- Mg₃BN₃ (P4/mmm, no. 123), Pt dopant on a B site, substituted fraction x = 1/8: DFT (r2SCAN) largest local magnetic moment (spin contribution) 0.580 Bohr magnetons
- Ti₃Mn₈Al intermetallic (P3m1, no. 156), neutral Mn monovacancy (site 1 of 4), 36-atom supercell, referenced to the pure elements: DFT (r2SCAN) (remark: doubtful: the cells may be in different spin or electronic states, so their differences needn't come from the stated change) formation energy 0.85 eV
- niobium manganese sulfide (Nb₃MnS₆) (P6₃22, no. 182), Cr dopant on a Mn site, substituted fraction x = 1/4: DFT (PBEsol) average DOS within approximately ±0.4 eV of the Fermi level 0.319 states/eV per atom, spin polarization P close to the Fermi level 51.84 %, M_tot per cell 15.27 Bohr magnetons, largest local magnetic moment (spin contribution) 3.689 Bohr magnetons
- W3Ta2MoAl2 (Pm): DFT (PBEsol) atomic volume 15.7 Å³ per atom
- Rh₃Ga intermetallic (Pmmn, no. 59): DFT (r2SCAN) average DOS within approximately ±0.2 eV of the Fermi level 0.836 states/eV per atom
- AlBNP (Pmc2₁, no. 26), C dopant on a N site, substituted fraction x = 1/8: DFT (LDA) (remark: doubtful: it includes the strain energy of another functional's geometry) substitution energy E_sub 3.21 eV
- W₃VS₇Se (Pm, no. 6): r²SCAN+D3(BJ) lattice parameter along the a axis 5.521 angstrom, lattice parameter b 3.187 angstrom, c lattice constant 12.29 angstrom
- Sr₂MgAu intermetallic, (110)-cut slab, about 8 Å thick, orientation given in the ordered crystal's axes, with platinum in place of the outermost gold: DFT (r2SCAN) work function φ 2.51 eV
- Nb3S4 (P63/m): DFT (PBEsol) formation enthalpy -1.27 eV atom⁻¹
- KBS₂ (10-11) surface (R-3c, no. 167), 10.7 Å thick film: HSE12s calculated band gap 3.53 eV
- Ca₇Pd₂Au₂ intermetallic (Imm2, no. 44), (010) surface, 22.9 Å thick film: GAM (remark: doubtful: it includes the strain energy of another functional's geometry) surface energy γ 0.83 J/m2
- yttrium zinc silicide (Y₂ZnSi) (C2/m, no. 12): PET-OMat-S (machine-learned potential) compression modulus 70 GPa
- ZrNiCuAl intermetallic (P-6m2, no. 187): EAM (force field) compression modulus 106 GPa
- cubic BAs (110) surface (F-43m, no. 216), 11.8 Å thick film: DFT (PBEsol) E_vac − E_VBM 5.12 eV
- AgCu5Zn4 (P4/mmm), (110) surface, 4.2 Å film: GAM (remark: doubtful: the cells may differ in a second way, such as a distortion that only some of them made, so their differences needn't come from the stated change) average DOS within approximately ±0.2 eV of the Fermi level 0.454 states/eV per atom
- Fe3Pt4Ni2 (C2/m), (100) surface, 7.8 Å film: hybrid DFT (HSE06) (remark: doubtful: the cells may be in different spin or electronic states, so their differences needn't come from the stated change) total magnetic moment per atom 1.52 μ_B/atom
- VMo₈ intermetallic (I4/mmm, no. 139), (110) surface, 13.2 Å thick film: DFT (r2SCAN) surface energy γ 2.96 J/m2
- scandium gallium aluminum nitride (ScGa₄Al₃N₈) (Cm, no. 8), Si dopant on a Ga site (site 4 of 4), substituted fraction x = 1/8: DFT (r2SCAN) M_tot per cell 0.958 Bohr magnetons, largest local magnetic moment (spin contribution) 0.147 Bohr magnetons
- Hg₃Zn₅S₄Te₄ (Pm, no. 6), neutral Hg monovacancy (next to 4 S), 32-atom supercell, referenced to the pure elements: MS-PBEl (remark: doubtful: it includes the strain energy of another functional's geometry) formation energy 1.41 eV
- Pb₂Cd₆Se₄TeS₃ (Fmm2, no. 42): WC (remark: doubtful) reciprocal of the direction-averaged inverse hole effective mass 1.388 m₀
- TlHfS2Cl (P21/m): hybrid DFT (HSE06) calculated band gap 2.25 eV
- AlB₄N₅ (I-4, no. 82), Hg dopant on an Al site, substituted fraction x = 1/4: DFT (PBEsol) M_tot per cell 0.999 Bohr magnetons, largest local magnetic moment (spin contribution) 0.163 Bohr magnetons
- ScRhCu₂ intermetallic (I4/mmm, no. 139), (100) surface, 5.5 Å thick film: DFT (LDA) surface energy γ 2.58 J/m2
- In2MnZr2Se6 (C2/m), (010) surface, 11.3 Å film: DFT (PBEsol) total magnetic moment per atom 0.45 μ_B/atom
- silver zinc gallium selenide (AgZnGaSe₃) (Cm, no. 8), neutral Zn-on-Ga antisite defect, 36 atoms per supercell: hybrid DFT (HSE06) calculated width of the largest electronic gap close to EF 1.126 eV, calculated electronic gap between occupied and empty levels 0.000 eV
- YAgAl4Ge2 (R-3m), (11-20) surface, 6.3 Å film: hybrid DFT (HSE06) (remark: doubtful) CBM depth below vacuum 3.90 eV
- GeTiTe₃, neutral Te-on-Ti antisite defect in a sheet, 30 atoms per supercell: r²SCAN+D3(BJ) work function φ 4.73 eV
- Co₅NiAl₆ intermetallic (P2/m, no. 10): r²SCAN+rVV10 average DOS within approximately ±0.4 eV of the Fermi level 0.512 states/eV per atom
- Ta₂AlC MAX phase (10-10) surface, 8.0 Å thick film: DFT (PBEsol) average DOS within approximately ±0.2 eV of the Fermi level 0.519 states/eV per atom
- LaPdIn2, (001) film, about 11 Å thick, with Zn for the outermost In: DFT (PBEsol) average DOS within approximately ±0.2 eV of the Fermi level 0.716 states/eV per atom
- lanthanum iridium germanide (LaIr₄Ge₆), (001)-cut slab, about 9 Å thick, orientation given in the ordered crystal's axes, with lead in place of the outermost germanium: hybrid DFT (HSE06) calculated band gap 0.00 eV
- RuPtNi₂ intermetallic (I-4m2, no. 119): MVS average DOS within approximately ±0.2 eV of the Fermi level 1.377 states/eV per atom, average vF 2.499 10⁵ m/s